First-principles data

InAl3NAs3 [Pmm2] by PET-OMAD-S (machine-learned potential) → volume per atom 20.5 Å³ per atom
Mg2SnZn3S3Se3 [P31m], (10-10)-oriented surface, film 18.1 angstroms in thickness by PBE → calculated minimum direct band gap 1.341 eV